1. Ni2Si [Pnma], C migration by the interstitial mechanism, at the highest saddle for diffusion in three dimensions, C next to 3 Ni and 1 Si: r²SCAN lower vibrational energy ħω of C perpendicular to the migration path (host atoms fixed) 79 meV, higher vibrational energy ħω of C perpendicular to the migration path (host atoms fixed) 106 meV